Simulation summary

Crystal  System  Method  Calculated minimum direct energy gap [eV]  measured
B3 ZnO  uniaxial strain ∥ [001]: +1%  GLLB-SC  2.168  unstrained ZnO (zinc blende, F-43m): band gap = 3.27 eV